DFT results

We ran rev-vdW-DF2 on SnZnO2 (space group P4mm, tetragonal) (at 4 GPa) and found that its cell volume per atom is 14.5 Å³ per atom.